DFT results

Sn2GeO4 in P21/c by hybrid DFT (HSE06) → magnetic moment per atom 0.00 Bohr magnetons per atom
BaThAl in R-3m by r2SCAN+rVV10 → magnetic moment per atom 0.00 Bohr magnetons per atom
Ga5Al6SbAs10 in Imm2 by hybrid DFT (HSE06) → magnetic moment per atom 0.00 Bohr magnetons per atom
Zr12As13 in P2/m by DFT (r2SCAN) → magnetic moment per atom 0.00 Bohr magnetons per atom